m-hafnium(IV) oxide, substitutional Nb impurity at the Hf site (Nb_{Hf}), total magnetization (μB): 1 for q = 0, 2 for q = -1 by HISS -> mass-weighted lattice relaxation ΔQ between the 0 and -1 charge states 1.47 amu^½ Å, max. atomic displacement, 0/-1 0.11 angstrom
beta-trisilicon tetranitride (P63/m, hexagonal), vacancy–vacancy defect pair (V_{Si}–V_{N}), nitrogen site having 3 silicon neighbours, mean distance 1.73 Å, excess of spin-up over spin-down worth 1 μB at charge -2 and 0 μB at charge -3 by HSE06 (remark: one charge is never the lowest (negative U)) -> mass-weighted lattice relaxation ΔQ between the -2 and -3 charge states 1.36 amu^½ Å, max. atomic displacement, -2/-3 0.16 angstrom
diamond cubic elemental silicon, B interstitial (B_{i}), total magnetization (μB): 1 for q = 0, 0 for q = -1 by DD-r²SCAN (remark: one charge is never the lowest (negative U)) -> mass-weighted lattice relaxation ΔQ between the 0 and -1 charge states 2.09 amu^½ Å, max. atomic displacement, 0/-1 0.25 angstrom